Task: estimate the PBE result for the (001) surface of anatase-type zirconia (8.0 Å film) (remark: doubtful: it includes the strain energy of another functional's geometry).
Answer: surface energy σ 1.08 J/m²
As measured, ZrO2 (monoclinic, P21/c) has a mean surface energy of 1.9 J/m² (surface enthalpy, derived from experimental data).

Q: What does PET-OMAD-S (machine-learned potential) give for the (10-11) surface of trigonal Te in P3121 (18.9 Å film) (remark: doubtful: the cells may differ in a second way, such as a distortion that only some of them made, so their differences needn't come from the stated change)?
A: The surface energy σ is 0.12 J/m².

Task: estimate the PBE result for the (001) surface of monoclinic Ni2Cu3 in No. 12 (8.0 Å film).
Answer: surface energy σ 2.28 J/m²

Q: What does r2SCAN give for the (010) surface of FeTi2S2Se2 in C2/m (8.4 Å film) (remark: doubtful)?
A: The surface energy σ is 0.85 J/m².

Task: estimate the SevenNet-l3i5 (machine-learned potential) result for the (11-20) surface of rhombohedral ordered AlP0.5As0.5 in No. 160 (11.9 Å film).
Answer: surface energy σ 0.75 J/m²

Task: estimate the r2SCAN result for the (100) surface of tetragonal WTiO4 in No. 119 (3.9 Å film) (remark: doubtful: it includes the strain energy of another functional's geometry).
Answer: surface energy σ 0.92 J/m²

Q: What does LDA give for the (11-20) surface of rhombohedral SnPbSTe in No. 160 (8.8 Å film)?
A: The surface energy σ is 0.38 J/m².

Task: estimate the LDA result for the (010) surface of orthorhombic nickel germanide (5.2 Å film).
Answer: surface energy σ 1.87 J/m²

Task: estimate the r2SCAN result for the (010) surface of orthorhombic Zr2NbCN2 in No. 44 (4.5 Å film).
Answer: surface energy σ 1.59 J/m²

Q: What does PBEsol give for the (101) surface of stishovite (silica) (4.5 Å film)?
A: The surface energy σ is 1.17 J/m².
In experiments on SiO2 (amorphous), the mean surface energy is 0.27 J/m² (surface enthalpy).

Task: estimate the PBE result for the (001) surface of orthorhombic Hf2TiC3 in No. 71 (9.6 Å film) (remark: doubtful: it includes the strain energy of another functional's geometry).
Answer: surface energy σ 3.62 J/m²

Task: estimate the PET-OMat-S (machine-learned potential) result for the (10-10) surface of trigonal Hf3CN2 in No. 164 (5.5 Å film).
Answer: surface energy σ 2.54 J/m²

Q: What does PBEsol give for the (010) surface of ZrTa in Cmmm (14.3 Å film)?
A: The surface energy σ is 1.77 J/m².

Q: What does PBEsol give for the (100) surface of orthorhombic RuIr3O8 in No. 65 (9.5 Å film)?
A: The surface energy σ is 1.61 J/m².

Q: What does PBEsol give for the (100) surface of tetragonal Na3In in No. 139 (9.7 Å film)?
A: The surface energy σ is 0.33 J/m².

Task: estimate the PBEsol result for the (001) surface of pyrite-type palladium diantimonide (6.6 Å film) (remark: doubtful: it includes the strain energy of another functional's geometry).
Answer: surface energy σ 0.77 J/m²

Q: What does MACE-MPA-0+D3(BJ) (machine-learned potential) give for the (001) surface of monoclinic cadmium metastannate in No. 12 (7.2 Å film)?
A: The surface energy σ is 1.17 J/m².

Q: What does PBEsol give for the (11-20) surface of trigonal InAuCuSb in No. 156 (8.6 Å film) (remark: doubtful: it includes the strain energy of another functional's geometry)?
A: The surface energy σ is 1.00 J/m².

Q: What does PET-OMAD-S (machine-learned potential) give for the (010) surface of FeB-type titanium monosilicide (5.5 Å film)?
A: The surface energy σ is 2.13 J/m².

Q: What does rSCAN give for the (110) surface of cubic lithium hydride in No. 225 (4.2 Å film) (remark: doubtful: it includes the strain energy of another functional's geometry)?
A: The surface energy σ is 0.83 J/m².

Task: estimate the PET-OMAD-S (machine-learned potential) result for the (001) surface of epsilon-Ti2N in P42/mnm (4.5 Å film).
Answer: surface energy σ 2.74 J/m²

Q: What does PBEsol give for the (110) surface of tetragonal MoGeSi in No. 107 (4.6 Å film)?
A: The surface energy σ is 2.11 J/m².

Task: estimate the PBEsol result for the (111) surface of cubic CaCd3 in No. 221 (5.3 Å film).
Answer: surface energy σ 0.62 J/m²

Task: estimate the PBEsol+D3 result for the (10-10) surface of wurtzite AlP in P63mc (16.7 Å film) (remark: doubtful: it includes the strain energy of another functional's geometry).
Answer: surface energy σ 1.04 J/m²